| Crystal | Space group | Case | Theory | Remark | Result |
|---|---|---|---|---|---|
| MnIr5Sn6 | P-62m, #189 | dopants close together | hybrid DFT (HSE06) | doubtful: it includes the strain energy of another functional's geometry | pair interaction energy E_int (negative values indicate attraction) 0.257 eV |
| Mg3NiO4 | Cmmm | - | DFT (r2SCAN) | - | mean atomic volume 9 Å3/atom |